Simulation summary

Q: What does transition-state theory on rev-vdW-DF2//r2SCAN+rVV10 (no better than guessing on published processes) give for the initial uptake of tetrakis(tert-butoxo)hafnium after the inhibitor acetylacetone (enol) (100 Pa; a layer with a one-molecule gap in each cell wherever it stays) on bare Cu(111) vs. amorphous Si₃N₄, NH₂ and NH densities 4.3 and 4.3 nm⁻² (precursor pressure at the surface 10 Pa) (remark: this method missed its lab check on sticking probabilities; first steps on ideal surfaces, not a film's selectivity; one patch of a glass that a learned potential made; the limits are for a further step that takes 1 s or no time; the slab has a lower form; this approach missed its lab check on selectivity; uptake on Cu(111) may be too high)?
A: The lower bound on the uptake rate on Cu(111) relative to that on Si₃N₄ at 250 °C, as log10 is -3.2, the lower bound on the uptake rate on Cu(111) relative to that on Si₃N₄ at 350 °C, as log10 is -4.1, the upper limit of log10 of the uptake rate on Cu(111) over that on Si₃N₄ at 250 °C is -0.3 and the upper limit of log10 of the uptake rate on Cu(111) over that on Si₃N₄ at 350 °C is 0.2.